According to HSE06 ΔSCF on r2SCAN geometries, an O atom (neighbours Ga at 1.87 Å (which has 4 O), Zn at 1.97 Å (4 O), Zn at 2.00 Å (4 O), In at 2.20 Å (6 O)) in melt-quenched amorphous InGaZnO$_{4}$ (quench rate 3 K/ps) (pristine, quenched model 7) (remark: not checked against measurements; a learned potential made the glass) has an O 1s core-level binding energy shift relative to the O average in the defect-free film of 0.32 eV.